DFT results

Crystal, Space group, Case, Functional, Remark, Result
amorphous In-Zn mixed oxide with a molar In-to-Zn ratio of 1:1, -, "O atom (neighbours Zn at 1.94 Å (which has 4 O), Zn at 2.08 Å (4 O), Zn at 2.09 Å (4 O), In at 2.18 Å (5 O); 2.6 Å from the defect) at interstitial H (charge -1; as H on metal; nearest metals Zn at 1.7 Å, Zn at 1.8 Å, Zn at 2.8 Å, Zn at 3.1 Å and In at 3.5 Å)", r2SCAN ΔSCF, "not checked against measurements; a learned potential made the glass; usually not the lowest form at this charge; without the cell's charged background, about 0.2 eV higher per unit of positive charge", O 1s core-level binding energy shift relative to the O average in the defect-free film -0.59 eV
"Si(100)-(2×1), with one F on each dimer atom", -, "O atom (in C2H5O; bonded to C, and to Si of the surface) of reacted Si(OEt)4 (split into C6H15FO3Si (with F from the slab, with no bond to the surface) and C2H5O (on Si)), coverage 0.85 per nm²", PBEsol ΔSCF on r2SCAN+rVV10 geometries, not checked against measurements; other products may be lower, O 1s CLS (ref. O bonded to C and Si in Si(OEt)4 gas) -0.31 eV
amorphous Ga2O3, -, "O atom (neighbours Ga at 1.87 Å (which has 4 O), Ga at 1.91 Å (4 O), Ga at 1.92 Å (3 O); 3.22 Å from the defect) at an O vacancy (charge 0; the missing O was bonded to 3 Ga; nearest metals Ga at 1.4 Å, Ga at 1.7 Å, Ga at 2.5 Å, Ga at 3.3 Å and Ga at 3.4 Å)", HSE06 ΔSCF on r2SCAN geometries, not checked against measurements; a learned potential made the glass, O 1s core-level binding energy shift relative to the O average in the defect-free film 0.14 eV
o-Hf₀.₅Zr₀.₅O₂(100)/a-Al₂O₃ heterostructure, -, O atom (bonded to 3 Al at 1.81 to 1.83 Å; 2.6 Å from the defect's centre; 2.3 Å into the amorphous Al2O3 from the interface) at an O vacancy (charge +2; at the interface) in a stack, r2SCAN ΔSCF on HSE06 geometries, atoms' shifts narrowly missed their lab check; one small model of the interface; the alloy is an ordered stand-in; includes this model's interface dipole, O 1s XPS shift relative to the mean line of pristine orthorhombic Hf₀.₅Zr₀.₅O₂ 1.43 eV
amorphous Ga-Zn mixed oxide with a molar Ga-to-Zn ratio of 2:1, -, "O atom (neighbours Ga at 1.83 Å (which has 4 O), Ga at 1.85 Å (4 O), Zn at 1.98 Å (4 O)), defect-free, quenched sample 6", r2SCAN ΔSCF, not checked against measurements; a learned potential made the glass, O 1s core-level binding energy shift relative to the O average in the defect-free film 0.08 eV
amorphous In-Ga-Zn oxide (In:Ga:Zn = 1:2:1), -, "O atom (neighbours Ga at 1.81 Å (which has 4 O), In at 2.01 Å (5 O), Zn at 2.48 Å (5 O)), defect-free, quenched sample 6", r2SCAN ΔSCF, not checked against measurements; a learned potential made the glass, O 1s core-level binding energy shift relative to the O average in the defect-free film -0.61 eV
amorphous In-Zn mixed oxide with a molar In-to-Zn ratio of 1:3, -, O atom (of those within 4 Å) whose 1s level changes most at an O vacancy holding one H (charge +1), r2SCAN ΔSCF, "not checked against measurements; a learned potential made the glass; without the cell's charged background, about 0.2 eV higher per unit of positive charge; some sites aren't minima in HSE06; some sites include a lasting rearrangement of the glass", "O 1s ⟨ΔEb⟩ over 21 sites (zero at the mean O binding energy of the film without defects) 0.21 eV; O 1s core-level shift (CLS) from the mean O 1s BE of the defect-free film, minimum across 21 sites -0.46 eV; highest of 21 site-resolved oxygen 1s binding-energy shifts, with the oxygen mean in the defect-free film taken as zero 0.56 eV; chemical shift of the O 1s binding energy with respect to its average in the defect-free film, averaged over the 4 O atoms bound to 2 In and 2 Zn 0.16 eV; chemical shift of the O 1s binding energy with respect to its average in the defect-free film, averaged over the 10 O atoms bound to 1 In and 3 Zn 0.23 eV; ΔEB(O 1s) relative to the O average in the defect-free film (mean of the 4 sites coordinated to 4 Zn) 0.31 eV"
bare Cu(111), -, "O atom (bonded to P, and to Cu of the surface) of intact adsorbed BuPO3H2, coverage 0.67 per nm²", PBEsol ΔSCF on r2SCAN+rVV10 geometries, not checked against measurements, "core-level O 1s binding-energy shift (relative to O bonded to P in gaseous BuPO3H2, after adding the adsorbate-free surface's work function) -0.56 eV"
amorphous SiO₂ with a monoclinic HfO₂(001) overlayer, -, O atom (bonded to 2 Si at 1.60 to 1.64 Å with an angle of 133°; 5.9 Å from the defect's centre; 2.5 Å into the amorphous SiO2 from the interface) at an O vacancy (charge 0; 3.4 Å into the amorphous SiO2 from the interface) in a stack, PBEsol ΔSCF on HSE06 geometries, atoms' shifts narrowly missed their lab check; one small model of the interface, O 1s BE shift vs. the same atom without the defect 0.00 eV; initial-state term of ΔEB(O 1s) relative to the same atom in the defect-free model -0.01 eV; final-state contribution to the O 1s core-level shift relative to the same atom without the defect 0.01 eV
amorphous InGaZnO₄ (a-InGaZnO₄), -, "O atom (neighbours Ga at 1.82 Å (which has 4 O), Ga at 1.86 Å (4 O), In at 2.23 Å (6 O); 2.54 Å from the defect) at an O vacancy with one H 2.3 Å away (charge +1; as H on metal; the missing O was bonded to 1 In, 1 Ga and 2 Zn; the metals nearest to the vacant site are Ga at 2.0 Å, Zn at 2.2 Å, Zn at 2.4 Å, In at 3.0 Å and Ga at 3.1 Å)", LAK ΔSCF on r2SCAN geometries, "not checked against measurements; a learned potential made the glass; without the cell's charged background, about 0.2 eV higher per unit of positive charge", O 1s core-level binding energy shift relative to the O average in the defect-free film 0.54 eV
"amorphous mixed oxide of indium, gallium and zinc in the atomic proportions 3:2:1", -, "O atom (neighbours Ga at 1.91 Å (which has 5 O), In at 2.19 Å (6 O), In at 2.20 Å (5 O), In at 2.23 Å (5 O); 2.5 Å from the defect) at interstitial H (charge -1; as H on metal; nearest metals In at 1.8 Å, In at 2.2 Å, Zn at 2.8 Å, In at 3.2 Å and Ga at 3.4 Å)", r2SCAN ΔSCF, "not checked against measurements; a learned potential made the glass; usually not the lowest form at this charge; without the cell's charged background, about 0.2 eV higher per unit of positive charge", O 1s core-level binding energy shift relative to the O average in the defect-free film -0.59 eV
amorphous In-Ga-Zn oxide (In:Ga:Zn = 5:1:6), -, "O atom (neighbours Zn at 2.01 Å (which has 4 O), Zn at 2.03 Å (5 O), Zn at 2.04 Å (3 O), Zn at 2.05 Å (5 O); 3.37 Å from the defect) at an O vacancy with one H 2.4 Å away (charge -1; as H on metal; the missing O was bonded to 1 In and 2 Zn; the metals nearest to the vacant site are Zn at 1.5 Å, Zn at 1.6 Å, In at 2.4 Å, Zn at 2.8 Å and Zn at 2.9 Å)", r2SCAN ΔSCF, "not checked against measurements; a learned potential made the glass; it may ionize in a larger cell; metals trap two of the electrons, and in HSE06 such forms are almost never as stable as charge +1; without the cell's charged background, about 0.2 eV higher per unit of positive charge", O 1s core-level binding energy shift relative to the O average in the defect-free film -0.55 eV
m-zirconium oxide, -, "F_O–Ti_Zr, charge +1, on the O site with 3 Zr at 2.05 to 2.16 Å, atom: O with 1 Ti at 1.88 Å and 2 Zr at 2.17 to 2.21 Å, 1.9 Å from the defect", HSE06 ΔSCF on r2SCAN geometries, such values missed their lab check, O 1s binding energy shift with respect to the corresponding site in the pristine bulk 0.36 eV; O 1s binding energy minus its site-averaged value in the defect-free lattice 0.12 eV
amorphous In-Zn mixed oxide with a molar In-to-Zn ratio of 2:1, -, "O atom (neighbours Zn at 1.94 Å (which has 4 O), Zn at 1.95 Å (4 O), In at 2.01 Å (5 O); 2.44 Å from the defect) at an O vacancy holding two H (charge 0; as two H on metals; the missing O was bonded to 1 In and 2 Zn; nearest metals Zn at 2.0 Å, In at 2.1 Å, Zn at 2.3 Å, In at 3.4 Å and In at 3.4 Å)", LAK ΔSCF on r2SCAN geometries, not checked against measurements; a learned potential made the glass, O 1s core-level binding energy shift relative to the O average in the defect-free film -0.27 eV
amorphous Ga-Zn mixed oxide with a molar Ga-to-Zn ratio of 1:5, -, "O atom (neighbours Zn at 1.94 Å (which has 4 O), Zn at 1.97 Å (5 O), Zn at 1.99 Å (4 O), Zn at 2.06 Å (4 O)), defect-free, quenched sample 6", LAK ΔSCF on r2SCAN geometries, not checked against measurements; a learned potential made the glass, O 1s core-level binding energy shift relative to the O average in the defect-free film 0.05 eV
α-cristobalite SiO₂(101) surface with 2.4 OSi(CH3)3 and 2.4 OH groups per nm², -, "O atom (in C5H5F3O2; bonded to C, and to Si of the surface; accepting an H bond from O) of reacted trifluoroacetylacetone (enol) (turned into C6H8F3O2 (with CH3 from the slab, on Si)), coverage 0.61 per nm²", r2SCAN ΔSCF on r2SCAN+rVV10 geometries, not checked against measurements; one of several forms of this termination; other products may be lower, core-level O 1s binding-energy shift (relative to O bonded to C in gaseous Htfac) -1.01 eV; initial-state part of the O 1s shift (relative to O bonded to C in gaseous Htfac) -0.43 eV; final-state (screening) part of the O 1s shift (relative to O bonded to C in gaseous Htfac) -0.58 eV
bare AlN(10-10), -, "O atom (bonded to C, and to Al of the surface; O-C 1.30 Å, O-surface Al 1.90 Å) of intact adsorbed CoCp(CO)2, coverage 1.08 per nm²", PBEsol ΔSCF on r2SCAN+rVV10 geometries, not checked against measurements, core-level O 1s binding-energy shift (relative to O bonded to C in gaseous CoCp(CO)2) -1.94 eV
"amorphous mixed oxide of indium, gallium and zinc in the atomic proportions 3:1:2", -, "O atom (neighbours Zn at 1.95 Å (which has 4 O), In at 2.13 Å (5 O), In at 2.16 Å (5 O), In at 2.17 Å (6 O); 2.59 Å from the defect) at an O vacancy (charge 0; the missing O was bonded to 4 In; nearest metals In at 2.0 Å, In at 2.1 Å, In at 2.2 Å, In at 2.6 Å and Ga at 3.5 Å)", LAK ΔSCF on r2SCAN geometries, not checked against measurements; a learned potential made the glass; includes a lasting rearrangement of the glass, O 1s core-level binding energy shift relative to the O average in the defect-free film 0.01 eV
pristine aluminum (111) substrate, -, "O atom (bonded to C; one of 2 alike) of intact adsorbed CoCp(CO)2, coverage 0.91 per nm²", RPBE ΔSCF on r2SCAN+rVV10 geometries, "not checked against measurements; partly dissociated, with a bond stretched by over 18%", "ΔEB(O 1s) + Φ(adsorbate-free surface), relative to gaseous (C5H5)Co(CO)2, O bonded to C -2.47 eV"
"amorphous mixed oxide of indium, gallium and zinc in the atomic proportions 2:1:3", -, "O atom (neighbours Zn at 2.00 Å (which has 4 O), In at 2.12 Å (5 O), In at 2.20 Å (4 O), Zn at 2.27 Å (5 O); 2.88 Å from the defect) at an O vacancy (charge 0; the missing O was bonded to 3 In and 1 Zn; nearest metals Zn at 1.9 Å, In at 1.9 Å, In at 2.1 Å, In at 2.3 Å and Ga at 3.3 Å)", LAK ΔSCF on r2SCAN geometries, not checked against measurements; a learned potential made the glass, O 1s core-level binding energy shift relative to the O average in the defect-free film -0.76 eV
β-Si3N4(0001) with 6.0 NH2 and 6.0 NH per nm², -, "O atom (in a molecule with no bond to the surface; bonded to C and Si; one of 3 alike) of intact adsorbed (3-aminopropyl)triethoxysilane, coverage 0.67 per nm²", r2SCAN ΔSCF on r2SCAN+rVV10 geometries, not checked against measurements, core-level O 1s binding-energy shift (relative to O bonded to C and Si in gaseous APTES) -0.62 eV; initial-state part of the O 1s shift (relative to O bonded to C and Si in gaseous APTES) 0.19 eV; final-state (screening) part of the O 1s shift (relative to O bonded to C and Si in gaseous APTES) -0.81 eV
hexagonal La2O3, P-3m1, "Si on La's site next to a vacancy of O, charge +3, on the O site with 6 La at 2.73 Å and the O site with 4 La at 2.37 to 2.45 Å, atom: O with 1 Si at 1.68 Å and 3 La at 2.45 to 2.51 Å, 1.7 Å from the defect", HSE06 ΔSCF on r2SCAN geometries, such values missed their lab check, O 1s binding energy shift with respect to the corresponding site in the pristine bulk 1.68 eV; O 1s binding energy minus its site-averaged value in the defect-free lattice 1.81 eV
"amorphous mixed oxide of indium, gallium and zinc in the atomic proportions 1:4:1", -, "O atom (neighbours Ga at 1.79 Å (which has 4 O), Ga at 1.84 Å (4 O), Ga at 1.93 Å (5 O); 2.23 Å from the defect) at an O vacancy (charge +2; the missing O was bonded to 3 Ga; nearest metals Ga at 2.4 Å, Ga at 2.7 Å, Ga at 2.9 Å, Ga at 3.3 Å and Ga at 3.5 Å)", LAK ΔSCF on r2SCAN geometries, "not checked against measurements; a learned potential made the glass; without the cell's charged background, about 0.2 eV higher per unit of positive charge", O 1s core-level binding energy shift relative to the O average in the defect-free film 1.02 eV
relaxed Si₀.₂₅Ge₀.₇₅(001) capped with SiO₂, -, O atom (bonded to 2 Si at 1.61 Å with an angle of 135°; 3.5 Å from the defect's centre; 2.2 Å into the amorphous SiO2 from the interface) at a Ge dangling bond (backed by two Ge and one Si) with added F (charge 0; 0.2 Å into the amorphous SiO2 from the interface) in a stack, HSE06 ΔSCF, atoms' shifts narrowly missed their lab check; one small model of the interface; the alloy is an ordered stand-in, O 1s XPS peak shift toward higher binding energy from the average position inside the amorphous SiO₂ before the defect is introduced -0.57 eV